First-principles data

At the r²SCAN level, orthorhombic uranium cobalt boride (UCoB<sub>4</sub>) [No. 55] shows an enthalpy of formation of -0.51 eV per atom.

According to r²SCAN, tetragonal lanthanum cobalt silicide (LaCoSi<sub>3</sub>) [No. 107] has an interband contribution to ε<sub>2</sub> at 3 eV of 15 and an interband contribution to ε<sub>2</sub> at 5 eV of 11.